First-principles data

According to DFT-LDA, Hg3 S1 Te2 (010) (space group Cmc2₁) (3.8 Å film) has a valence band maximum below the vacuum level of 5.43 eV.
At the AM05 level, TaB₂ (tantalum diboride) (space group I4₁/amd) shows an electronic density of states near the Fermi level (within about 0.2 eV) of 0.299 states/eV per atom.
At the HSE level, the (101) surface of Ga6Sn (space group P4/nbm) (7.1 Å film) shows an electronic density of states near the Fermi level (within about 0.2 eV) of 0.294 states/eV per atom.
According to r²SCAN+rVV10, Sb_{Sn} in Ba1 Ga1 H1 Sn1 (space group P3m1) (1 in 9) (remark: doubtful) has a substitution energy E_sub of -0.11 eV.
According to HISS, Ga1 La6 Sb2 (10-10) (space group P-62m) (14.7 Å film) has an electron work function of 2.86 eV.
According to SG4, As4 Ca1 Mg5 (11-20) (space group P-3m1) (8.6 Å film) (remark: doubtful: it includes the strain energy of another functional's geometry) has a surface energy per unit area of 0.86 J/m^2.
According to r²SCAN, Se_{S} (site 2 of 3) in Ag4 Rb2 S3 (space group C2/m) (1 in 12) has a substitution energy E_sub of -0.01 eV.
At the HSE level, monoclinic TbHO₂ (010) (7.3 Å film) shows a conduction band minimum below the vacuum level of 1.19 eV.
According to r²SCAN, Pb5 S5 Se1 Sn1 (space group P3m1) has a lattice parameter a of 4.230 Å and a cell length c of 20.75 Å.
At the HSE level, Co1 Ru2 (space group P-3m1) shows a magnetization M of 1.10 μB/atom.
According to r²SCAN, ordered Sn₀.₂₅Ge₀.₇₅ (110) (space group Pmm2) (3.5 Å film, hydrogen-capped) has a calculated minimum direct energy gap of 3.080 eV.
According to HSE, a film, in (11-20) orientation, of V₂AlC (vanadium aluminum carbide) (about 7 Å thick (on the ordered crystal's own axes), with In for the outermost Al) has an electron work function of 3.67 eV.
At the r²SCAN+D3(BJ) level, AgGaP2Se4S2 (space group C2) shows an onset energy of strong light absorption (abs. coeff. 10/μm) of 2.526 eV, a reflectance (589 nm) of 27.42 %, an optical constant n at 589 nm of 3.186, a k at 589 nm of 0.190, an optical constant n at 193 nm of 2.486 and a k at 193 nm of 1.786.
At the rVV10 level, neutral Va_{Mo} (next to 6 Te) in ordered W₀.₅Mo₀.₅SSe₀.₅Te₀.₅ (space group P3m1) (36-atom cell, from the pure elements) shows an E_f of 2.00 eV.
At the GGA-PBEsol level, Au1 Ca2 Pt1 (space group Amm2) shows an atomic volume of 23.2 Å3/atom.
At the r²SCAN+rVV10 level, Cu_{Pd} in K2 Pd1 S2 (space group Immm) (1 in 7) shows a M_tot per cell of 1 μ_B and a largest on-site spin moment of 0.385 μ_B.
According to HISS, In1 Pd3 (space group Pm-3m) has an electronic density of states near the Fermi level (within about 0.2 eV) of 0.363 states/eV per atom and an average vF of 6.652 10⁵ m/s.
At the r²SCAN+SOC level, In4 La3 Mg2 (110) (space group C2/m) (9.0 Å film) (remark: doubtful: it includes the strain energy of another functional's geometry) shows a surface energy per unit area of 0.82 J/m^2.
At the DFT-LDA level, Al1 C2 Ge1 Mo4 (space group P-6m2) shows an electronic density of states near the Fermi level (within about 0.4 eV) of 0.602 states/eV per atom.
At the sX-LDA level, Al2 Ir1 Rh1 (110) (space group Fm-3m) (4.2 Å film) shows an electron work function of 5.02 eV.
According to PET-OMat-S (machine-learned potential), Cu12 Ni3 Pt1 (space group Im-3m) has an arithmetic mean of the Voigt and Reuss shear moduli of 56.43 GPa, an isotropic Young's modulus in the Voigt–Reuss–Hill (VRH) scheme of 151.8 GPa, a highest Γ-point phonon frequency of the simulation cell of 250.6 cm-1, a formation energy referenced to the Pm-3m phases of PtCu₃ and NiCu₃ of 5.799 meV/atom, a Poisson's ratio (Hill) of 0.345 and a speed of sound (longitudinal, polycrystalline) of 4.903 km/s.
According to WC, Mn_{Cr} in Cr1 Ir1 Ti2 (space group P4/mmm) (25% Mn) has an electronic density of states near the Fermi level (within about 0.4 eV) of 0.743 states/eV per atom and a spin polarization near the Fermi level of -12.65 %.
At the GGA-PBEsol level, N4 Nb1 Ta2 Zr1 (110) (space group P4mm) (8.8 Å film) shows a surface energy per unit area of 1.39 J/m^2.
At the r²SCAN level, neutral Va_{Ga} in Al1 As3 Ga2 (space group I-4m2) (30-atom cell) shows a mean outward NN displacement Δr around the defect of -0.102 Å and a largest host-atom relaxation distance of 0.103 Å.
According to GW (G₀W₀@r²SCAN), Ge2N2O (space group Cmc21) has a calculated widest gap in the density of states around EF of 5.000 eV and a calculated HOMO-LUMO energy gap ΔEHL of 5.000 eV.
At the GGA-PBEsol level, ordered W₀.₅Mo₁.₅N (space group P-4m2) shows an electronic density of states near the Fermi level (within about 0.4 eV) of 0.588 states/eV per atom.
At the HSE level, Ge1 Ni6 Si3 Ti1 (space group Amm2) shows an E_form of -0.58 eV/atom.
According to LAK, neutral Hᵢ in Al3 C3 Hf4 Nb2 (space group C2/c) (24-atom cell) has an electronic density of states near the Fermi level (within about 0.4 eV) of 0.280 states/eV per atom.
According to r²SCAN, Hg_{Ag} (site 2 of 3) in Ag1 In1 Ni2 (space group P-6m2) (1 in 9) has a substitution energy E_sub of -0.47 eV.
According to QSGW, ScAl2B3N6 (space group P31m) has a calculated bandgap energy of 5.59 eV.
According to PBEsol+DMFT, neutral Va_{O} (next to 5 Mg and 1 Zn) in Mg6 O8 V1 Zn1 (space group P4/mmm) (32-atom cell) has a largest screened d-shell local moment in the paramagnetic phase of 2.915 μ_B and a largest instantaneous d-electron local moment of 2.990 μ_B.
According to BEEF-vdW, Al5 Fe4 Ni1 (110) (space group P4/mmm) (6.1 Å film) has a magnetization M of 0.63 μB/atom.